Formula  Space group  Functional  Remark  Computed E$_g$ [eV]  expt.
HgSrO$_2$  R-3m, no. 166  hybrid DFT (HSE06)  -  3.97  -
rhombohedral YOCl  -  hybrid DFT (HSE06)  -  5.79  -
AlCuTe$_2$  P-4m2, no. 115  r2SCAN+D4  -  1.08  AlCuTe2 (I-42d): band gap = 2.06 eV
Al2GeSe4  P1  hybrid DFT (HSE06)  -  2.46  -
CsICl2  R-3m  hybrid DFT (HSE06)  -  3.27  -
SrYPd2  P4/mmm  DFT (LDA)  -  0.00  -
V$_2$Na$_4$O$_7$  C2/c, no. 15  hybrid DFT (HSE06)  -  5.23  -
Na2BaMgV2O8  P-3m1  DD-r2SCANH with spin-orbit coupling  -  6.85  -
HoNaRb$_2$Cl$_6$  I4/m, no. 87  hybrid DFT (HSE06)  4f levels left out  6.81  -
RaSeS  C2/m, no. 12  r2SCAN+rVV10  -  1.75  -
BaSrScAlPo5  Cmc21  hybrid DFT (HSE06)  -  1.36  -
Cu$_3$K$_3$Sb$_2$  R-3m, no. 166  hybrid DFT (HSE06)  -  1.82  -